a-InGaZnO4 cooled at a rate of 270 × 10¹² K/s, 13 O atoms (those within 4 Å of the defect) at an O vacancy (charge 0; the missing O was bonded to 2 In and 1 Ga; nearest metals In at 1.7 Å, In at 1.8 Å, Ga at 2.4 Å, Ga at 3.5 Å and In at 3.7 Å) | r²SCAN (remark: not checked against measurements; a learned potential made the glass; includes a lasting rearrangement of the glass) | average initial-state O 1s BE shift vs. the same atoms in the defect-free cell 0.19 eV